Q: What does MACE-MPA-0 (machine-learned potential) give for MnCoGe (space group P-62m, #189)?
A: The frequency of the lowest Γ-point optical mode (negative values denote imaginary frequencies) is 108.2 cm^-1.

Task: estimate the GGA-PBEsol result for Ti4CoGe3 (space group I4/mcm, #140).
Answer: frequency of the lowest Γ-point optical mode (negative values denote imaginary frequencies) 87.11 cm^-1

Task: estimate the PET-MAD-S 1.6 (machine-learned potential) result for BaMg2PtAu (space group I4mm, #107).
Answer: frequency of the lowest Γ-point optical mode (negative values denote imaginary frequencies) 75.28 cm^-1

Task: estimate the PET-MAD-S 1.6 (machine-learned potential) result for NH4At (space group P-43m).
Answer: frequency of the lowest Γ-point optical mode (negative values denote imaginary frequencies) 116.5 cm^-1

Task: estimate the GGA-PBEsol result for Ti7Rh (space group Immm, #71).
Answer: frequency of the lowest Γ-point optical mode (negative values denote imaginary frequencies) 73.57 cm^-1

Task: estimate the PET-MAD-S 1.6 (machine-learned potential) result for Ba3LaS4 (space group P2/c, #13).
Answer: frequency of the lowest Γ-point optical mode (negative values denote imaginary frequencies) 66.86 cm^-1

Q: What does GGA-PBEsol give for potassium tin tribromide (space group Cmcm, #63)?
A: The frequency of the lowest Γ-point optical mode (negative values denote imaginary frequencies) is 13.26 cm^-1.

Q: What does PET-MAD-S 1.6 (machine-learned potential) give for AuCuIn (space group I4/mmm, #139)?
A: The frequency of the lowest Γ-point optical mode (negative values denote imaginary frequencies) is 42.40 cm^-1.